Simulation summary

Compound; Symmetry; Theory; First-neighbor distance r(Eu–O) [Å]; First-neighbor distance r(Eu–Cd) [Å]
Eu3CdO; Pm-3m; r2SCAN+rVV10; 2.50; 3.54